amorphous multicomponent oxide with In, Ga and Zn cations in a mole ratio of 10:1:1, O atom (bonded to 3 In and 1 Ga at 1.89 to 2.33 Å), defect-free, melt-quenched sample 1 / LAK on r2SCAN geometries (remark: such values missed their lab check; a learned potential made the glass) / ¹⁷O quadrupolar coupling constant C_Q -2.19 MHz
amorphous multicomponent oxide with In, Ga and Zn cations in a mole ratio of 2:1:3, Ga atom (bonded to 5 O; to 4 O without the defect; 3.45 Å from the defect) at interstitial H (charge -1; as a hydroxyl; nearest metals Zn at 2.5 Å, Zn at 2.6 Å, In at 2.7 Å, In at 2.9 Å and Zn at 2.9 Å) / r2SCAN (remark: such values missed their lab check; a learned potential made the glass; it may ionize in a larger cell; metals trap two of the electrons, and in HSE06 such forms are almost never as stable as charge +1) / C_Q(⁷¹Ga) -18.7 MHz / quadrupolar asymmetry parameter η<sub>Q</sub> 0.33
amorphous-phase InGaZnO<sub>4</sub>, Ga atom (bonded to 4 O; 3.86 Å from the defect) at interstitial H (charge -1; as H on metal; nearest metals Zn at 1.7 Å, In at 1.8 Å, Ga at 2.9 Å, Zn at 3.0 Å and In at 3.2 Å) / LAK on r2SCAN geometries (remark: such values missed their lab check; a learned potential made the glass; usually not the lowest form at this charge; includes a lasting rearrangement of the glass) / C_Q(⁷¹Ga) -19.4 MHz
HF-mediated water attack that cleaves the Si–O bond of Si(CH<sub>3</sub>)(OH)<sub>2</sub>-OSiH<sub>3</sub> (a molecular model of a low-κ organosilicate) in aqueous solution, microsolvated by 3 additional H2O, c(etchant) = 1 mol/L, direct path without an adduct / ωB97M-V/SMD//B3LYP-D4 (remark: this method missed its lab check; the change with temperature is unreliable) / Gibbs energy of activation at 80 °C taken as the largest increase from the reactants or any preceding minimum 108.6 kJ mol⁻¹ / lg(k/s⁻¹) per bond from Eyring theory at 80 °C and c(etchant) = 1 mol/L -3.2
gas-phase oxidative addition Ru(chd)(CO)2 + CH4 → RuH(CH3)(chd)(CO)2, chd: 1,3-cyclohexadiene / r2SCAN-D4//ωB97X-D3(BJ) (remark: the same calculation in ωB97M-V missed its lab check on transition metals' reaction enthalpies; a species has a lower, rearranged form) / ΔH<sub>r</sub>(T = 298 K) 45.3 kJ mol⁻¹
interstitial O near the interface of amorphous HfO2 on amorphous In3GaZn2O8, 0.4 Å into the amorphous In3GaZn2O8 from interface 1, bonded to 1 Hf + 1 O + 2 Zn at charge 0, bonded to 2 In + 2 Zn at charge -2 / TASK (remark: one site in one model; shallow levels aren't counted) / stable charge state at the VBM of amorphous In<sub>3</sub>GaZn<sub>2</sub>O<sub>8</sub> 0.00 e / q at E<sub>F</sub> = E<sub>CBM</sub> of amorphous In<sub>3</sub>GaZn<sub>2</sub>O<sub>8</sub> -2 e
amorphous HfO<sub>2</sub> surface bearing 6.7 OH groups per nm², reaction O-H* + HfCp2Me2 → O-Hf(C5H5)2Me* + CH4 (HfCp2Me2 = bis(cyclopentadienyl)dimethylhafnium) at a full inhibitor layer of butanethiol (bound by BuSH + OH* → C4H9S* + H2O; 3.3 per nm²), less one molecule per cell,, supercell area of 1.19 nm² / optB88-vdW//r2SCAN+rVV10 (remark: not checked against measurements; one patch of a glass that a learned potential made; the top may be a constrained point on the way into the layer) / transition-state level, with the zero of energy at the separated reactants -0.59 eV / E<sub>TS</sub>(inhibited) − E<sub>TS</sub>(uninhibited), each at its best site -0.13 eV
Mo3 Si1 in Pm-3n, C interstitial / RPBE + defect scattering theory (remark: not checked against measurements) / dilute-limit defect resistivity per at.% 12.1 μΩ cm per at.%
3C-SiC in F-43m, interstitial Al, charge +3 / HSE06 / nearest-neighbor Al–C distance (4 C atoms) 1.88 Å / k<sub>stretch</sub>(Al–C) for the 4 nearest C atoms 12.6 eV/Å² / nearest-neighbor Al–Si distance (6 Si atoms) 2.36 Å / k<sub>stretch</sub>(Al–Si) for the 6 nearest Si atoms 9.9 eV/Å²
Mn impurity at the bcc Mo Σ5 (310)[001] symmetric tilt GB, 1.27 at/nm² of solute / r2SCAN (remark: this method missed its lab check) / segregation energy at the most stable site, relative to the most stable site in bulk Mo (negative = bound) -0.22 eV
homogeneous gas reaction SiH<sub>2</sub>(CH<sub>3</sub>)<sub>2</sub> + SiH<sub>2</sub> → CH<sub>3</sub>SiH(CH<sub>3</sub>)SiH<sub>3</sub> (bond insertion) / CCSD(T)//ωB97X-D3(BJ) (remark: the same calculation in ωB97M-V missed its lab check on activation energies; a lower saddle may exist) / ΔH<sub>TS</sub> (298 K, singlet, step 2 of 2, vs. separated reactants) -55.9 kJ mol⁻¹
an intermediate of the gas-phase oxidative addition Ru(Me-amd)2(CO) + H2 → RuH2(Me-amd)2(CO), singlet, with both the old and the new bonds; Me-amd: N,N'-dimethylacetamidinate / ωB97M-V//ωB97X-D3(BJ) (remark: not checked against measurements) / H(298 K) − ΣH(free reactants, 298 K) -62.5 kJ mol⁻¹
sphalerite-structure Al<sub>0.83</sub>Sc<sub>0.17</sub>N:In (12.5 at.% of cations), stress-free, Al<sub>34</sub>Sc<sub>8</sub>In<sub>6</sub>N<sub>48</sub> SQS supercell, one configuration / PBEsol (remark: not checked against measurements) / energy difference from the wurtzite phase, E − E<sub>wurtzite</sub> 57.9 meV per formula unit
β-Si<sub>3</sub>N<sub>4</sub>(0001) (OH: 6.0 nm⁻², NH: 6.0 nm⁻²), etch step (*N)2(*NH)Si(OH) + HF(g) → (*N)2(*NH)SiF + H2O(g) (HF replacing OH, with a neighbouring group of the surface as the proton's relay), in-plane cell area of 1.50 nm² / HSE06-D3(BJ)//r2SCAN+rVV10 with a CCSD(T) cluster correction (remark: r2SCAN+rVV10 missed its lab check on barriers; a higher saddle may lie on the way; the saddle covers only a later part of the step; the saddle covers only part of the step; the surface is metastable, as it has a lower form) / activation energy of the reverse reaction starting from the adsorbed products 2.24 eV
gas-phase DEA reaction e⁻ + MoS → Mo + S⁻ / B2GP-PLYP-D3(BJ)//ωB97X-D3(BJ) (remark: not checked against measurements) / reaction threshold energy from thermochemistry at 0 K 1.76 eV
O2 Zr1 in P4<sub>2</sub>/nmc, Rh on the Zr site / r2SCAN with HSE06 band edges (remark: less sure for a partly filled d or f shell; the host's gap may be too narrow) / E(0/1−) - E<sub>VBM</sub> 2.75 eV / E<sub>CBM</sub> - E(0/1−) 2.96 eV / E(1−/3−) - E<sub>VBM</sub> 3.71 eV / E<sub>CBM</sub> - E(1−/3−) 1.99 eV / E(3−/5−) - E<sub>VBM</sub> 4.82 eV / E<sub>CBM</sub> - E(3−/5−) 0.89 eV
SrNiIn4 in Cmcm, r2SCAN structure, axes a < c < b / HSE06 / ballistic-limit conductance per cross-sectional area, current crossing the (111) plane 0.519 ×10¹⁵ S/m²
rutile-structured TiO<sub>2</sub> with Ti-site Ge substitution (1 in 8 f.u.), (110) film at +2% biaxial strain, space group Cm, the ideal rutile cell's axes a ≤ b / PBEsol (remark: the same calculation in r2SCAN+rVV10 missed its lab check; functionals disagree on whether it's polar; for one orientation of the dopants; the soft mode is very sensitive to the pseudopotentials; the cell is polar, so this may be a frozen ferroelectric's response; r2SCAN+rVV10 missed a lab check of how strain shifts anatase's soft mode; undoped rutile TiO2 comes out much too soft) / soft-mode frequency along the a axis 35 cm^-1 / soft phonon frequency for polarization along b 35 cm^-1 / wavenumber of the soft transverse optical phonon polarised along c 46 cm^-1 / relative contribution of the soft mode to the lattice dielectric constant along a 0.33 / b-axis soft-mode contribution normalized to the b-axis ionic dielectric constant 0.33 / soft-mode share of the c-axis lattice permittivity 0.12
an isolated pair of neutral Cl and Mo atoms, lowest electronic state found, classical scattering by the repulsive part of the potential, by centre-of-mass energy / scalar-relativistic CCSD(T) (remark: not checked against measurements) / transport cross section at 100 eV 3.94 Å² / transport cross section at 300 eV 2.41 Å² / transport cross section at 1000 eV 1.22 Å² / transport cross section at 3000 eV 0.588 Å²
Sn in place of one Ru atom 2.2 Å below the Ru/Si-terminated CsCl-type RuSi(110) surface / BEEF-vdW on rescaled rev-vdW-DF2 geometries (remark: the same calculation in rev-vdW-DF2 missed its lab check on pure metals; metastable, as a structure with a displaced host atom lies over 1 eV lower) / E<sub>sub</sub> (Sn replacing Ru, solid α-Sn and solid Ru references) 3.93 eV / E<sub>segr</sub> from a like site at 4.2 Å depth to this site (negative if exothermic) -1.01 eV
an isolated pair of neutral Na and La atoms, lowest electronic state found, head-on collision, by centre-of-mass energy / scalar-relativistic MP2 (remark: not checked against measurements) / minimum approach distance at an energy of 10 eV 1.712 Å / minimum approach distance at an energy of 30 eV 1.381 Å / minimum approach distance at an energy of 100 eV 1.016 Å / minimum approach distance at an energy of 300 eV 0.764 Å / minimum approach distance at an energy of 1000 eV 0.525 Å / minimum approach distance at an energy of 3000 eV 0.3523 Å
wurtzite BeO with Mg on 4.17% of the cation sites, stress-free, one quasi-random Be46Mg2O48 cell, single domain / r2SCAN (remark: not checked against measurements) / piezoelectric tensor component d<sub>33</sub> 1.2 pm/V / piezoelectric tensor component d<sub>31</sub> -0.6 pm/V / piezoelectric tensor component d<sub>15</sub> -0.5 pm/V / d<sub>33,f</sub> with in-plane substrate clamping, along c 0.92 pm/V
gas-phase ion-pair formation e⁻ + CH2SiMe3 → SiMe3⁺ + CH2⁻ + e⁻, parent molecule: trimethylsilylmethyl radical / PBE0-D3(BJ)//ωB97X-D3(BJ) (remark: not checked against measurements) / reaction threshold energy from thermochemistry at 0 K 9.94 eV
(0001)-oriented graphite, one impact of a neutral 14 eV Ar atom, incidence angle 60° from the surface normal, impact parameters 1.62 and 0.99 Å to two top-layer C atoms, slab at 0 K / r2SCAN molecular dynamics (remark: one trajectory, not a mean) / deepest penetration of the argon projectile beneath the uppermost slab atom (negative if it stays above that atom) -1.91 Å / shortest distance reached between the projectile and any carbon atom 2.19 Å / highest recoil energy among the slab's carbon atoms 0.71 eV
bare NiAl(110) surface, O atom (in CO; bonded to C) of reacted Cr(CO)6 (split into C5CrO5 (on Al and Ni) and CO (on Ni)), coverage = 1.08/nm2 / PBEsol ΔSCF on r2SCAN+rVV10 geometries (remark: its lab check passed, but had no case like this; other products may be lower) / oxygen 1s electron binding energy below the Fermi level after calibration against a single experimental peak 532.37 eV
MgCu4In in F-43m, r2SCAN structure / LAK / ballistic-limit conductance per cross-sectional area, current crossing the (001) plane 0.851 ×10¹⁵ S/m² / ballistic-limit conductance per cross-sectional area, current crossing the (110) plane 0.897 ×10¹⁵ S/m² / ballistic-limit conductance per cross-sectional area, current crossing the (111) plane 0.855 ×10¹⁵ S/m²
alpha-quartz SiO<sub>2</sub> in P3<sub>2</sub>21, H interstitial next to interstitial O, lowest formation energy configuration for each q / HSE06 (remark: not checked against measurements) / lowest eigenvalue of the elastic dipole tensor in charge state +1, with the Fermi level at the VBM (positive for lattice expansion) 0.4 eV / middle eigenvalue of the elastic dipole tensor, charge state +1, E<sub>F</sub> at the valence band maximum (positive for lattice expansion) 1.5 eV / largest principal elastic dipole component, q = +1, Fermi level referenced to and set at the VBM (positive sign for lattice dilation) 4.1 eV
gas-phase dissociative ionization e⁻ + Cu(dmap)2 → Cu(dmap) + dmap⁺ (rearranged) + 2 e⁻, dmap: 1-dimethylamino-2-propoxo / PBE0-D3(BJ)//ωB97X-D3(BJ) (remark: not checked against measurements) / reaction threshold energy from thermochemistry at 0 K 8.61 eV
C<sub>2</sub>H<sub>2</sub>* + O* -> CHC* + OH* on Rh (211) / r2SCAN+rVV10//rev-vdW-DF2 (remark: the same calculation in rev-vdW-DF2 missed its lab check; the slab's lower magnetic state isn't used) / activation energy relative to the separately adsorbed reactants 1.33 eV
the reaction Ti(CH3)Cl3* + AlCl3* → Ti(CH3)Cl2* + AlCl4* on Al-terminated γ-TiAl(110) / optB88-vdW//rev-vdW-DF2 (remark: the same calculation in rev-vdW-DF2 missed its lab check; further bonds break past the saddle; the top lies below the separated reactants or products) / activation energy relative to the separately adsorbed reactants 0.73 eV
Cl-terminated Si(111) (one Cl per top Si atom) with 5.2 Cl per nm² additionally adsorbed, reaction HCl(g) → Cl(surface) + 1/2 H2(g), cell area 1.15 nm² / RPBE//r2SCAN+rVV10 (remark: r2SCAN+rVV10 missed its lab check on metals; a rebuilt layer, which a real surface needn't reach) / mean energy change of the reaction on going from zero to this coverage 0.19 eV
IrH(PF<sub>3</sub>)<sub>3</sub> adsorbed on the Ir(111) surface / rev-vdW-DF2 / shortest adsorbate-surface Ir-Ir bond length 2.62 Å / d<sub>min</sub>(P–Ir), adsorbate P to surface Ir 2.51 Å / d<sub>min</sub>(H–Ir), adsorbate H to surface Ir 1.71 Å / longest iridium-phosphorus bond length in the adsorbate 2.35 Å / longest fluorine-phosphorus bond length in the adsorbate 1.64 Å / Ir–H bond distance in the adsorbate 1.95 Å